At the r2SCAN+SOC level, AgAlHg$_2$Se$_4$ [I$\bar{4}$2m, No. 121] (remark: doubtful: it includes the strain energy of another functional's geometry) shows a formation energy from the elements of -0.50 eV per atom.
According to GGA-PBEsol, MoNi5 [F-43m] has a formation energy from the elements of -0.01 eV per atom.
According to r²SCAN, Ag$_2$Pt$_3$ [R$\bar{3}$m, No. 166] has a formation energy from the elements of -0.04 eV per atom.
According to r2SCAN+SOC, ZrNiAl-type RuScSi (remark: doubtful: it includes the strain energy of another functional's geometry) has a formation energy from the elements of -0.98 eV per atom.
According to r2SCAN+rVV10, a sheet of V2Pt3Se5Te5 [Cm] (1 layer) (remark: doubtful: it includes the strain energy of another functional's geometry) has a formation energy from the elements of -0.41 eV per atom.
At the r²SCAN level, Au$_3$In$_3$S$_3$SeTe$_2$ [Cm, No. 8] (remark: doubtful: this method may have relaxed the cell to another structure than the given one) shows a formation energy from the elements of -0.30 eV per atom.
According to revTPSS, As$_5$Bi$_3$Se$_{12}$ [Pm, No. 6] (remark: doubtful: it includes the strain energy of another functional's geometry) has a formation energy from the elements of -0.20 eV per atom.
At the r²SCAN level, Be8HfZr3 [Fmmm] shows a formation energy from the elements of -0.19 eV per atom.
According to LDA, Pb$_3$Se$_2$SnTe$_2$ [Fmm2, No. 42] (remark: doubtful: it includes the strain energy of another functional's geometry) has a formation energy from the elements of -0.35 eV per atom.
At the N12 level, LiZrRhSn [F-43m] (remark: doubtful: it includes the strain energy of another functional's geometry) shows a formation energy from the elements of -0.83 eV per atom.
According to optB86b-vdW, MgY2GeO6 [R-3] (remark: doubtful: it includes the strain energy of another functional's geometry) has a formation energy from the elements of -3.07 eV per atom.
According to LDA, Al$_3$Ca$_2$ [Fdd2, No. 43] (remark: doubtful: it includes the strain energy of another functional's geometry) has a formation energy from the elements of -0.27 eV per atom.